Simulation summary

## film of body-centered tetragonal In(110) on orthorhombic Ag3PS4(110)
r2SCAN+rVV10 results
remark: this method failed a lab check: work of separation
work of separation per unit area: 0.686 J/m²

## film of face-centered cubic Ag(100) on rock-salt KF(100)
r2SCAN+rVV10 results
closest atomic contact across the interface: 2.74 Å
interfacial dipole energy: 1.54 eV